DFT results

When Ga at the Σ7 (21-30)[0001] symmetric tilt grain boundary in hcp Ru (one solute atom per 0.61 nm²) is calculated with DFT (PBEsol) (remark: the same calculation in r2SCAN missed its lab check), the segregation energy at the most stable site, relative to a substitutional site in bulk Ru (negative = favorable segregation) is -0.96 eV.